DFT results

When triclinic C9H8N2O (P-1) is calculated with r²SCAN+rVV10, the energy spacing of the two uppermost valence bands is 0.04 eV. We ran r2SCAN on monazite-(Nd) (NdPO4) and found that its energy spacing of the two uppermost valence bands is 0.03 eV. We ran r2SCAN on tetragonal AgAlGeS4 (I-4) and found that its energy spacing of the two uppermost valence bands is 0.50 eV. We ran r2SCAN on TiSi2O6 (C2/c) and found that its energy spacing of the two uppermost valence bands is 0.09 eV. We ran r²SCAN+rVV10 on FrGa3Cl8 (C2/m) and found that its energy spacing of the two uppermost valence bands is 0.67 eV. When orthorhombic strontium magnesium bismuth antimonide Sr2MgBiSb (Cmc21) is calculated with r²SCAN+rVV10, the energy spacing of the two uppermost valence bands is 0.00 eV. When rhombohedral Zn2InSbO6 (R3) is calculated with r2SCAN, the energy spacing of the two uppermost valence bands is 0.00 eV. When triclinic C40H28O2P2 (P-1) is calculated with r²SCAN+rVV10, the energy spacing of the two uppermost valence bands is 0.78 eV. We ran r2SCAN on cubic cesium thallium aluminum hydride Cs2TlAlH6 (Fm-3m) and found that its energy spacing of the two uppermost valence bands is 1.02 eV. When tetragonal strontium magnesium zinc oxide SrMg30ZnO32 (P4/mmm) is calculated with r2SCAN, the energy spacing of the two uppermost valence bands is 0.59 eV. We ran r2SCAN on cubic Li3SbO3 (I-43m) and found that its energy spacing of the two uppermost valence bands is 0.00 eV. We ran r2SCAN on orthorhombic lithium aluminum tin oxide LiAlSnO4 (Imma) and found that its energy spacing of the two uppermost valence bands is 0.08 eV. We ran r²SCAN+rVV10 on triclinic C15H14Br2O4 (P-1) and found that its energy spacing of the two uppermost valence bands is 0.04 eV. We ran r²SCAN+rVV10 on monoclinic sodium thulium bromide Na3TmBr6 (C2) and found that its energy spacing of the two uppermost valence bands is 0.01 eV. When orthorhombic ordered ZrI2.5Cl0.5 (Amm2) is calculated with r²SCAN+rVV10, the energy spacing of the two uppermost valence bands is 2.27 eV. We ran r2SCAN on monoclinic Ca2(O2)F2 (C2/m) and found that its energy spacing of the two uppermost valence bands is 0.50 eV.